Calculated properties

scalar-relativistic r2SCAN predicts that an isolated pair of neutral La and Hf atoms (lowest electronic state found) has a HOMO energy at 0.9 Å of -3.57 eV, a HOMO energy at 1 Å of -3.31 eV, a HOMO energy at 1.1 Å of -3.26 eV, a HOMO energy at 1.2 Å of -4.02 eV, a HOMO energy at 1.3 Å of -3.80 eV and a HOMO energy at 1.4 Å of -3.23 eV.
scalar-relativistic r2SCAN gives a neutral I atom interacting with a neutral Ir atom in vacuum (putative electronic ground state) a HOMO energy at 0.9 Å of -5.59 eV, a HOMO energy at 1 Å of -5.86 eV, a HOMO energy at 1.1 Å of -5.68 eV, a HOMO energy at 1.2 Å of -5.07 eV, a HOMO energy at 1.3 Å of -5.31 eV and a HOMO energy at 1.4 Å of -5.34 eV.
scalar-relativistic r2SCAN gives a neutral Sb atom interacting with a neutral Pt atom in vacuum (putative electronic ground state) a HOMO energy at 1.5 Å of -4.51 eV, a HOMO energy at 1.6 Å of -4.41 eV, a HOMO energy at 1.8 Å of -4.42 eV, a HOMO energy at 2 Å of -4.58 eV and a HOMO energy at 2.2 Å of -4.78 eV.
scalar-relativistic r2SCAN predicts that a neutral B atom interacting with a neutral Ga atom in vacuum (putative electronic ground state) has a HOMO energy at 1.4 Å of -5.84 eV, a HOMO energy at 1.5 Å of -5.98 eV, a HOMO energy at 1.6 Å of -5.87 eV and a HOMO energy at 1.8 Å of -5.45 eV.
scalar-relativistic r2SCAN gives a neutral N atom interacting with a neutral Sb atom in vacuum (putative electronic ground state) a HOMO energy at 1.6 Å of -6.62 eV and a HOMO energy at 1.8 Å of -6.98 eV.
scalar-relativistic r2SCAN gives a neutral Pd atom interacting with a neutral In atom in vacuum (putative electronic ground state) a HOMO energy at 1.4 Å of -3.61 eV, a HOMO energy at 1.5 Å of -3.73 eV, a HOMO energy at 1.6 Å of -3.82 eV, a HOMO energy at 1.8 Å of -3.96 eV, a HOMO energy at 2 Å of -4.06 eV and a HOMO energy at 2.2 Å of -4.12 eV.
scalar-relativistic r2SCAN predicts that a neutral O atom interacting with a neutral Xe atom in vacuum (putative electronic ground state) has a HOMO energy at 1.8 Å of -6.23 eV, a HOMO energy at 2 Å of -6.28 eV, a HOMO energy at 2.2 Å of -6.69 eV, a HOMO energy at 2.4 Å of -6.94 eV, a HOMO energy at 2.6 Å of -7.17 eV and a HOMO energy at 2.8 Å of -7.39 eV.
scalar-relativistic r2SCAN gives a neutral O atom interacting with a neutral Au atom in vacuum (putative electronic ground state) a HOMO energy at 0.5 Å of -5.66 eV, a HOMO energy at 0.6 Å of -5.02 eV, a HOMO energy at 0.7 Å of -4.81 eV, a HOMO energy at 0.8 Å of -4.64 eV, a HOMO energy at 0.9 Å of -4.44 eV and a HOMO energy at 1 Å of -4.36 eV.
scalar-relativistic r2SCAN gives a neutral Br atom interacting with a neutral Mo atom in vacuum (putative electronic ground state) a HOMO energy at 0.3 Å of -3.57 eV, a HOMO energy at 0.35 Å of -4.26 eV, a HOMO energy at 0.4 Å of -4.67 eV, a HOMO energy at 0.45 Å of -5.34 eV, a HOMO energy at 0.5 Å of -4.93 eV and a HOMO energy at 0.6 Å of -3.70 eV.
scalar-relativistic r2SCAN gives an isolated pair of neutral Re and Au atoms (lowest electronic state found) a HOMO energy at 1.6 Å of -4.03 eV, a HOMO energy at 1.8 Å of -4.02 eV, a HOMO energy at 2 Å of -4.01 eV, a HOMO energy at 2.2 Å of -4.43 eV and a HOMO energy at 2.4 Å of -4.71 eV.
scalar-relativistic r2SCAN gives a neutral I atom interacting with a neutral Au atom in vacuum (putative electronic ground state) a HOMO energy at 0.4 Å of -4.24 eV, a HOMO energy at 0.45 Å of -3.40 eV, a HOMO energy at 0.5 Å of -3.19 eV, a HOMO energy at 0.6 Å of -4.04 eV, a HOMO energy at 0.7 Å of -3.10 eV and a HOMO energy at 0.8 Å of -1.73 eV.
scalar-relativistic r2SCAN gives an isolated pair of neutral Ag and In atoms (lowest electronic state found) a HOMO energy at 2.4 Å of -4.37 eV.